Calculated properties

Crystal, Symmetry, Method, Result
Hf2SiAsTe2, P-4m2, DFT (r2SCAN), formation energy -0.83 eV per atom
Zr3Be2C4, R-3m, "r2SCAN+rVV10, from the optical spectrum", plasma energy of the free electrons 3.37 eV
CuAlSn2P4, I-42m, DFT (r2SCAN), electron effective mass 0.19 electron masses
BaSb3, Pm-3m, r2SCAN+rVV10, "lowest plasma frequency of any direction 6.51 eV; highest plasma frequency of any direction 6.51 eV; root-mean-square Fermi velocity 9.94 10⁵ m/s; resistivity times mean free path 12.3 10⁻¹⁶ Ω m²; resistivity times mean free path, along the best axis 12.3 10⁻¹⁶ Ω m²; resistivity times mean free path, along the worst axis 12.3 10⁻¹⁶ Ω m²"